Formula  Symmetry  Method  Zero-point renormalization of the band gap (r2SCAN phonons) [meV]  Band-gap shift ΔE$_{g}$ at 300 K from the static-lattice value, using r2SCAN phonons [meV]  Temperature derivative of the energy gap at T ≈ 300 K, with r²SCAN phonons [meV/K]
Li$_{2}$CdSiSe$_{4}$  P$\bar{4}$2$_{1}$m  r²SCAN's harmonic phonons, and in part a learned potential's expansion of a structure that it relaxed and DFT didn't  -198  -408  -1.023